[r2SCAN+U shifted to the HSE06 gap] K2Fe(TeO4)2·2H2O (P-1, triclinic): principal refractive index at 589 nm (axis inclined 20° to c) = 1.75, index of refraction at 40° to the b-axis for a wavelength of 589 nm = 1.80, real part of the refractive index at 589 nm with the electric field 36° off the a axis = 1.90
[r2SCAN+rVV10 shifted to the HSE06 gap] ZrIBr (P21/m, monoclinic): refractive index at 589 nm for light polarized along c = 2.56, real part of the refractive index for E ∥ b at 589 nm = 3.15, real part of the refractive index for E ∥ a at 589 nm = 3.56
[r2SCAN+U shifted to the HSE06 gap] CoCrO4H2 (P-3m1, trigonal): ordinary refractive index at 589 nm = 2.17, refractive index at 589 nm for light polarized along c = 2.14
[r2SCAN+rVV10 shifted to the HSE06 gap] K2BaPbBi2 (Pmc21, orthorhombic): real part of the refractive index for E ∥ a at 589 nm = 3.65, real part of the refractive index for E ∥ b at 589 nm = 3.67, refractive index at 589 nm for light polarized along c = 3.54
[r2SCAN+rVV10 shifted to the HSE06 gap] C3H4F3NO (P21/c, monoclinic): principal refractive index at 589 nm (axis inclined 18° to c) = 1.41, real part of the refractive index for E ∥ b at 589 nm = 1.49, real part of the refractive index at 589 nm with the electric field 38° off the a axis = 1.60
[r2SCAN+rVV10 shifted to the HSE06 gap] HgZnSeS (R3m): ordinary refractive index at 589 nm = 2.77, refractive index at 589 nm for light polarized along c = 2.93
[r2SCAN+U shifted to the HSE06 gap] MnSbPoO6 (Cc, monoclinic): refractive index at 589 nm for light polarized along c = 2.34, real part of the refractive index for E ∥ a at 589 nm = 2.39, real part of the refractive index for E ∥ b at 589 nm = 2.42
[r2SCAN+rVV10 shifted to the HSE06 gap] SbSeF (P3m1, trigonal): ordinary refractive index at 589 nm = 3.37, refractive index at 589 nm for light polarized along c = 3.08
[r2SCAN shifted to the HSE06 gap] Na3Ca2RuO6 (C2/m, monoclinic): refractive index n for 589 nm light polarised normal to (001) = 2.05, real part of the refractive index for E ∥ a at 589 nm = 2.12, real part of the refractive index for E ∥ b at 589 nm = 2.12
[r2SCAN+rVV10 shifted to the HSE06 gap] RbSrScCl6 (P-31c, trigonal): ordinary refractive index at 589 nm = 1.66, refractive index at 589 nm for light polarized along c = 1.64
[r2SCAN shifted to the HSE06 gap] BaH2Te2O8 (P21/c, monoclinic): real part of the refractive index for E ∥ b at 589 nm = 1.78, real part of the refractive index at 589 nm with the electric field 39° off the a axis = 1.81, principal refractive index at 589 nm (axis inclined 40° to c) = 1.85
[r2SCAN+rVV10 shifted to the HSE06 gap] C18H12Cl3OP (P-1, triclinic): index of refraction at 45° to the b-axis for a wavelength of 589 nm = 1.81, principal refractive index at 589 nm (axis inclined 37° to c) = 1.88, real part of the refractive index at 589 nm with the electric field 8° off the a axis = 1.93
[r2SCAN shifted to the HSE06 gap] BaLaF6 (P-1, triclinic): principal refractive index at 589 nm (axis inclined 31° to c) = 1.61, index of refraction at 50° to the b-axis for a wavelength of 589 nm = 1.76, real part of the refractive index at 589 nm with the electric field 39° off the a axis = 1.90
[r2SCAN+U shifted to the HSE06 gap] Sr2YWO6 (P21/c, monoclinic): refractive index n for 589 nm light polarised normal to (001) = 1.77, real part of the refractive index for E ∥ b at 589 nm = 1.95, real part of the refractive index for E ∥ a at 589 nm = 1.98
[r2SCAN shifted to the HSE06 gap + SOC] TeAt3 (C2/m): real part of the refractive index for E ∥ b at 589 nm = 4.58, RI at 589 nm (close to the ab-plane normal) = 3.19, real part of the refractive index at 589 nm with the electric field 4° off the a axis = 3.64
[r2SCAN+rVV10 shifted to the HSE06 gap] TlBrCl4 (C2/c, monoclinic): real part of the refractive index for E ∥ b at 589 nm = 1.89, principal refractive index at 589 nm (axis inclined 20° to c) = 1.91, real part of the refractive index at 589 nm with the electric field 25° off the a axis = 2.44
[r2SCAN+rVV10 shifted to the HSE06 gap] C12H10CdCl2N2O6 (P21/c, monoclinic): real part of the refractive index at 589 nm with the electric field 51° off the a axis = 1.66, real part of the refractive index for E ∥ b at 589 nm = 1.72, principal refractive index at 589 nm (axis inclined 36° to c) = 1.89
[r2SCAN+rVV10 shifted to the HSE06 gap] Bi2O2(C4O4) (C2/m, monoclinic): real part of the refractive index at 589 nm with the electric field 35° off the a axis = 1.94, real part of the refractive index for E ∥ b at 589 nm = 2.21, principal refractive index at 589 nm (axis inclined 40° to c) = 2.33
[r2SCAN+rVV10 shifted to the HSE06 gap] MgHgSe2 (Cm, monoclinic): real part of the refractive index at 589 nm with the electric field 27° off the a axis = 2.79, principal refractive index at 589 nm (axis inclined 37° to c) = 2.83, real part of the refractive index for E ∥ b at 589 nm = 2.86
[r2SCAN shifted to the HSE06 gap] ZnScCrS4 (Imma, orthorhombic): real part of the refractive index for E ∥ a at 589 nm = 2.95, real part of the refractive index for E ∥ b at 589 nm = 2.98, refractive index at 589 nm for light polarized along c = 2.94
[r2SCAN+U shifted to the HSE06 gap] PbU4O12 (C2/m, monoclinic): RI at 589 nm (close to the ab-plane normal) = 2.18, real part of the refractive index for E ∥ b at 589 nm = 2.19, real part of the refractive index at 589 nm with the electric field 8° off the a axis = 2.20
[r2SCAN+U+rVV10 shifted to the HSE06 gap] CsCuCo2Cl8 (R-3, rhombohedral): ordinary refractive index at 589 nm = 1.74, refractive index at 589 nm for light polarized along c = 1.31
[r2SCAN+U shifted to the HSE06 gap] triclinic cerium ultraphosphate: principal refractive index at 589 nm (axis inclined 51° to c) = 1.54, principal refractive index at 589 nm (axis inclined 39° to c) = 1.55, real part of the refractive index at 589 nm with the electric field 31° off the a axis = 1.56
[r2SCAN+rVV10 shifted to the HSE06 gap] C2H6ClN5 (P212121, orthorhombic): real part of the refractive index for E ∥ a at 589 nm = 1.67, real part of the refractive index for E ∥ b at 589 nm = 1.69, refractive index at 589 nm for light polarized along c = 1.64